Calculations on the reaction Co(Me-amd)2* → Co(Me-amd)* + Me-amd* on Co/Si-terminated CoSi(100) precovered with 14.1 Si per nm² (1.56 nm² cell, Me-amd: N,N'-dimethylacetamidinate) with rev-vdW-DF2 (remark: the barrier may be far too high, as the path may not begin at the reactant's lowest pose; the surface itself rearranges; the saddle is mainly another motion than the bond's breaking; DFT didn't follow the whole path) yield a stretched Co-N bond length in the TS geometry (bond breaking) of 2.01 angstrom, an imaginary frequency of the transition state (magnitude, rigid slab) of 97 cm-1, a Q<sub>ads</sub>^TS (Bader, net) of -2.21 e and a ZPVE correction to the forward barrier height of -0.07 eV.